Calculated properties

formula & system & method & remark & high-frequency dielectric constant along a & ε$_{∞}$ (E ∥ b) & high-frequency dielectric constant along c \\
\hline
perovskite SrTiO$_{3}$:Na,F (1 Na_Sr + 1 F_O per 4 f.u.) & stress-free monoclinic Cm phase, most stable ordering found, pseudocubic frame with a ≤ b ≤ c & DFT-LDA & the same calculation in PBEsol on the r2SCAN+rVV10 structure missed its lab check & 5.91 & 5.45 & 5.90 \\
Ruddlesden-Popper Sr4Ti3O10 with 1 Al for Ti and 1 Nb for Ti in 2 formula units & lowest arrangement found, stress-free, space group Cmmm, the ideal Ruddlesden-Popper cell's axes a ≤ b & DFT (PBEsol) & the same calculation in PBEsol on the r2SCAN+rVV10 structure missed its lab check; its symmetry isn't settled & 5.29 & 5.29 & 5.06 \\
Pb-alloyed RP Sr$_{3}$Ti$_{2}$O$_{7}$ (2 Sr → Pb per 2 f.u.) & lowest arrangement found, stress-free, space group P-1, the ideal Ruddlesden-Popper cell's axes a ≤ b & DFT-LDA & the same calculation in PBEsol on the r2SCAN+rVV10 structure missed its lab check & 6.50 & 6.36 & 6.17 \\
rutile TiO2 with 2 Pb for Ti and 2 O vacancies in 8 formula units & lowest arrangement found, stress-free, space group Cm, the ideal rutile cell's axes a ≤ b & DFT (PBEsol) & the same calculation in PBEsol on the r2SCAN+rVV10 structure missed its lab check; the rutile cell is probably only metastable; the rutile cell is partly reconstructed & 6.97 & 6.97 & 6.84 \\
anatase TiO$_{2}$:Sc,Mo (2 Sc and 1 Mo at Ti sites, 8-formula-unit cell) & lowest-energy configuration found, zero stress, space group Cm, ideal anatase axes with a ≤ b & DFT (PBEsol) & the same calculation in PBEsol on the r2SCAN+rVV10 structure missed its lab check & 6.27 & 6.12 & 5.78 \\
RP-structured Ba$_{4}$Hf$_{3}$O$_{10}$ & I4/mmm space group, no applied stress, a ≤ b in the frame of the ideal RP cell & DFT (PBEsol) & the same calculation in PBEsol on the r2SCAN+rVV10 structure missed its lab check; its symmetry isn't settled & 4.58 & 4.58 & 4.62 \\
perovskite SrTiO$_{3}$ with 1 Al and 1 Nb both substituting for Ti per 4 formula units & lowest-energy configuration found, zero stress, space group P4/m, pseudocubic axes with a ≤ b ≤ c & DFT (PBEsol) & the same calculation in PBEsol on the r2SCAN+rVV10 structure missed its lab check & 5.48 & 5.48 & 5.56 \\
perovskite CaTiO3 with 2 Al for Ti and 1 O vacancy in 8 formula units & lowest arrangement found, stress-free, space group P1, pseudocubic axes a ≤ b ≤ c & DFT-LDA & the same calculation in PBEsol on the r2SCAN+rVV10 structure missed its lab check & 5.48 & 5.52 & 5.63 \\
Ruddlesden-Popper Ca4Zr3O10 & stress-free, space group P21/c, the ideal Ruddlesden-Popper cell's axes a ≤ b & DFT-LDA & the same calculation in PBEsol on the r2SCAN+rVV10 structure missed its lab check; the Ruddlesden-Popper cell can't hold tilts that may lower it & 4.48 & 4.48 & 4.38 \\
anatase TiO$_{2}$:In,P (1 In and 1 P at Ti sites, 8-formula-unit cell) & lowest-energy configuration found, zero stress, space group Cm, ideal anatase axes with a ≤ b & PBEsol on r²SCAN+rVV10 geometries & this method missed its lab check & 6.25 & 5.72 & 5.32 \\
anatase TiO2 with 2 Gd for Ti and 1 O vacancy in 12 formula units & lowest arrangement found, stress-free, space group P1, the ideal anatase cell's axes a ≤ b & DFT (PBEsol) & the same calculation in PBEsol on the r2SCAN+rVV10 structure missed its lab check; the anatase cell is partly reconstructed & 5.97 & 5.74 & 6.02 \\
TiO$_{2}$ in the anatase structure with Ti-site substitution of 1 C per 8 f.u. & stress-free, space group P1, the ideal anatase cell's axes a ≤ b & DFT-LDA & the same calculation in PBEsol on the r2SCAN+rVV10 structure missed its lab check & 6.23 & 5.64 & 5.54 \\